Calculated properties

According to r2SCAN meta-GGA, zinc blende ZnO with Li on 4.17% of the cation sites and Y on 4.17% of the cation sites (stress-free, one quasi-random Zn44Li2Y2O48 cell) (remark: not checked against measurements) has an energy relative to the wurtzite phase of 30.9 meV per formula unit.
At the r2SCAN meta-GGA level, 4H-SiC (P63mc) with Mg on 6.25% of the Si sites (3.0×10²¹ cm⁻³) (periodic array of neutral dopants, site beside 4 C (quasi-cubic), at the undoped r2SCAN lattice, site symmetry 3m) (remark: not checked against measurements; another form is close in energy, and other methods may prefer it) shows a mean nearest-neighbor distance of Mg of 2.084 Å, a shortest nearest-neighbor distance of Mg of 2.075 Å, a longest nearest-neighbor distance of Mg of 2.087 Å, a displacement of Mg from the lattice site of 0.02 Å, a magnetic moment per dopant of 2 μB and a mean nearest-neighbor distance of the replaced atom in the undoped host of 1.885 Å.
At the DFT (PBEsol) level, Au(111) strained +3% biaxially shows a work function of 5.15 eV.
According to r²SCAN+rVV10//rev-vdW-DF2, NH2 on Al/Co-terminated CoAl(110) with 3.3 preadsorbed I atoms/nm² (supercell area of 0.91 nm²) (remark: the same calculation in rev-vdW-DF2 missed its lab check on clean surfaces; the slab's lower magnetic state isn't used) has a formation energy (against NH3(g) and H2(g)) of -0.91 eV and a change in adsorption energy from the clean surface (positive if weaker) of -0.18 eV.